First-principles data

Formula	Symmetry	Functional	Result
HfTiPd2Cu2In2	P-4m2	r2SCAN	Ti quadrupolar coupling constant C_Q (absolute value) 3.17 MHz; highest Ti NQR frequency 0.679 MHz; V_zz at the Pd nucleus 0.04 ×10²¹ V/m²; η_Q(Pd) 0.81; Pd quadrupolar coupling constant C_Q (absolute value) 0.682 MHz; highest Pd NQR frequency 0.186 MHz
Au2InGaO6	C2/c	r2SCAN	Ga quadrupolar coupling constant C_Q (absolute value) 37.4 MHz; highest Ga NQR frequency 18.7 MHz
Mg2Pd8Sb	Immm	r2SCAN	Sb quadrupolar coupling constant C_Q (absolute value) 159 MHz; highest Sb NQR frequency 45.6 MHz
Na2InCrO4	P2/m	r²SCAN+U	Cr quadrupolar coupling constant C_Q (absolute value) 4.99 MHz; highest Cr NQR frequency 2.55 MHz
LaPd2GeP	I4mm	r2SCAN	Ge quadrupolar coupling constant C_Q (absolute value) 30.1 MHz; highest Ge NQR frequency 5.02 MHz; V_zz at the P nucleus 4.30 ×10²¹ V/m²; η_Q(P) 0.00
NiZnGa4	P4/mcc	r2SCAN	Zn quadrupolar coupling constant C_Q (absolute value) 4.43 MHz; highest Zn NQR frequency 1.33 MHz; V_zz at the Ga nucleus -6.41 ×10²¹ V/m²; η_Q(Ga) 0.16; Ga quadrupolar coupling constant C_Q (absolute value) 26.5 MHz; highest Ga NQR frequency 13.3 MHz
Ta2NiAl3	R-3m	r2SCAN	Ni quadrupolar coupling constant C_Q (absolute value) 0.188 MHz; highest Ni NQR frequency 0.094 MHz; V_zz at the Al nucleus -0.96 ×10²¹ V/m²; η_Q(Al) 0.06; Al quadrupolar coupling constant C_Q (absolute value) 3.40 MHz; highest Al NQR frequency 1.02 MHz
V5GaB2	I4/mcm	r2SCAN	B quadrupolar coupling constant C_Q (absolute value) 0.418 MHz; highest B NQR frequency 0.209 MHz
NaCaAlSi2O7	P21	r2SCAN	Ca quadrupolar coupling constant C_Q (absolute value) 2.52 MHz; highest Ca NQR frequency 0.540 MHz; V_zz at the Al nucleus 1.83 ×10²¹ V/m²; η_Q(Al) 0.04; Al quadrupolar coupling constant C_Q (absolute value) 6.47 MHz; highest Al NQR frequency 1.94 MHz
KV2O4(IO3)3	Ima2	r2SCAN	V quadrupolar coupling constant C_Q (absolute value) 8.53 MHz; highest V NQR frequency 1.69 MHz
CaLaY2S4	P2/m	r2SCAN	La quadrupolar coupling constant C_Q (absolute value) 7.75 MHz; highest La NQR frequency 1.63 MHz
MgGa2SiN4	I-42m	r2SCAN	N quadrupolar coupling constant C_Q (absolute value) 1.78 MHz; highest N NQR frequency 1.44 MHz